## NbZn3, (111) film, about 9 Å thick
DFT-LDA results
average DOS within approximately ±0.2 eV of the Fermi level: 0.702 states/eV per atom